Computed values

Crystal  Space group  Case  Functional  Remark  Result
monoclinic hafnium dioxide  -  C<sub>O</sub>–H<sub>i</sub> center, on O bonded to 3 Hf at 2.08 Å on average, magnetization 0 μB per cell at charge +3 and 1 μB per cell at charge +2, not the lowest-energy form at charge +3  r2SCAN  it has rearranged away from the named sites; one charge is never the lowest (negative U); from an extrapolated curve; such values missed their lab check  relaxation energy (charge +2, from the geometry of charge +3) 3.72 eV
β-silicon nitride  -  Fe<sub>i</sub>, total magnetic moment 2 μB for q = -2 and 1 μB for q = -3  HSE06  the same atoms are lower as another defect; may be a broken-symmetry spin state; such values missed their lab check  relaxation energy (charge -2, from the geometry of charge -3) 0.94 eV; Huang Rhys factor (charge -2, from the geometry of charge -3) 22; effective phonon energy (charge -2, along the -2/-3 configuration coordinate) 35 meV; relaxation energy (charge -3, from the geometry of charge -2) 0.87 eV; Huang Rhys factor (charge -3, from the geometry of charge -2) 19; effective phonon energy (charge -3, along the -2/-3 configuration coordinate) 37 meV
silicon-I  -  In<sub>Si</sub>–V<sub>Si</sub> center, total magnetic moment 2 μB for q = -1 and 1 μB for q = -2  DD-r²SCAN  it has rearranged away from the named sites; the spin is unsure; such values missed their lab check  relaxation energy (charge -1, from the geometry of charge -2) 0.04 eV; Huang Rhys factor (charge -1, from the geometry of charge -2) 1.7; effective phonon energy (charge -1, along the -1/-2 configuration coordinate) 25 meV; relaxation energy (charge -2, from the geometry of charge -1) 0.04 eV; Huang Rhys factor (charge -2, from the geometry of charge -1) 1.6; effective phonon energy (charge -2, along the -1/-2 configuration coordinate) 24 meV
α-aluminium oxide  R-3c  V<sub>Al</sub>, total magnetic moment 3 μB for q = 0 and 2 μB for q = -1  r2SCAN  the spin is unsure; such values missed their lab check  relaxation energy (charge 0, from the geometry of charge -1) 0.60 eV; Huang Rhys factor (charge 0, from the geometry of charge -1) 7.4; effective phonon energy (charge 0, along the 0/-1 configuration coordinate) 55 meV; relaxation energy (charge -1, from the geometry of charge 0) 0.65 eV; Huang Rhys factor (charge -1, from the geometry of charge 0) 8.0; effective phonon energy (charge -1, along the 0/-1 configuration coordinate) 58 meV
4H-silicon carbide  P6<sub>3</sub>mc  Ta<sub>i</sub>, total magnetic moment 1 μB for q = +4 and 0 μB for q = +3  HSE06  the same atoms are lower as another defect; an unsure charge correction; such values missed their lab check  relaxation energy (charge +4, from the geometry of charge +3) 0.43 eV; Huang Rhys factor (charge +4, from the geometry of charge +3) 16; effective phonon energy (charge +4, along the +4/+3 configuration coordinate) 22 meV; relaxation energy (charge +3, from the geometry of charge +4) 0.49 eV; Huang Rhys factor (charge +3, from the geometry of charge +4) 17; effective phonon energy (charge +3, along the +4/+3 configuration coordinate) 24 meV
hexagonal gallium(III) nitride  -  K<sub>Ga</sub>, total magnetic moment 1 μB for q = -1 and 0 μB for q = -2  HISS  such values missed their lab check  relaxation energy (charge -1, from the geometry of charge -2) 0.75 eV; Huang Rhys factor (charge -1, from the geometry of charge -2) 20; effective phonon energy (charge -1, along the -1/-2 configuration coordinate) 32 meV; relaxation energy (charge -2, from the geometry of charge -1) 0.79 eV; Huang Rhys factor (charge -2, from the geometry of charge -1) 20; effective phonon energy (charge -2, along the -1/-2 configuration coordinate) 35 meV
alpha-quartz SiO2  P3221  interstitial N, net spin 0 μB at charge -1 and 1 μB at charge -2, in a metastable form at charge -1  HSE06  a lower electronic state was found; one charge is never the lowest (negative U); from an extrapolated curve; such values missed their lab check  relaxation energy (charge -2, from the geometry of charge -1) 5.30 eV